the PbNiF6 (10-11) surface (R-3) (terminated by half a layer of Ni over F, from the bulk band edges) was studied in r2SCAN+U, where its electron affinity equals 7.77 eV.
Within HSE, the (11-2) surface of MgMo2O7 (P21/c) (ending in O (out of 3 O) over O (out of MoO2), half a plane of O, O, MoO (out of MoO2), MoO, 2 O (out of 3 O) and MgO, from the bulk band edges) is found to have an electron affinity of 4.93 eV.
The (201) surface of Sr2AgAuO4 (C2/m) (ending in O over Sr2AgAuO2, from the bulk band edges) was studied in r²SCAN, where its electron affinity equals 2.64 eV.
the NiSn(SO4)2 (0 0 1) surface (C2/m) (terminated by half a layer of Sn over O, from the bulk band edges) was studied in HSE, where its electron affinity equals 2.05 eV.
Within r²SCAN, the La2MgO4 (1 1 1) surface (Cmce) (terminated by O over La, La, O and O, from the bulk band edges) is found to have an electron affinity of 0.69 eV.
Within HSE, the Sr2LaTa3O11 (1 0 0) surface (Immm) (terminated by Sr2LaTa3O11 over Sr2LaTa3O11, from the bulk band edges) is found to have an electron affinity of 1.60 eV.
Within r²SCAN, the (110) surface of CaZnO2 (Pna21) (ending in O over Zn, O and Ca, from the bulk band edges) is found to have an electron affinity of 2.31 eV.
Within r²SCAN, the (001) surface of Sr2ZnAsN (P21/m) (ending in Sr over As, from the bulk band edges) is found to have an electron affinity of 1.22 eV.
Within HSE, the dysprosium hexacyanocobaltate (10-10) surface (P6_3/mmc) (terminated by 2 N over Dy, from the bulk band edges) (remark: 4f levels left out) is found to have an electron affinity of 2.72 eV.
Within r2SCAN+U, the iron(II) oxide (1 1 -1) surface (C2/c) (terminated by O over 2 Fe, from the bulk band edges) is found to have an electron affinity of 4.02 eV.
Within r²SCAN, the Ca2InNbO6 (0 0 1) surface (P2_1/c) (terminated by 2 O over InNb, from the bulk band edges) is found to have an electron affinity of 2.60 eV.
The (100) surface of Be2Si2As3P (C2) (ending in half a plane of As over BeSi, from the bulk band edges) was studied in HSE, where its electron affinity equals 4.31 eV.
Within HSE, the Rb4B9S9 (0 0 1) surface (P-1) (terminated by Rb over S, from the bulk band edges) is found to have an electron affinity of 0.68 eV.
Within HSE, the olivine iron phosphate (1 1 0) surface (Pnma) (terminated by O over O, P, half a layer of O, Fe, half a layer of O, O, O and P, from the bulk band edges) is found to have an electron affinity of 7.50 eV.
Within r²SCAN, the tetragonal magnesium cobalt hydride (2 0 1) surface (terminated by 2 H (out of CoH4) over half a layer of Mg2H2, CoH2 (out of CoH4) and 2 Mg, from the bulk band edges) is found to have an electron affinity of 3.19 eV.
the Zn2Ti3O8 (1 0 0) surface (C2/m) (terminated by Zn over 4 O, from the bulk band edges) was studied in HSE, where its electron affinity equals 3.68 eV.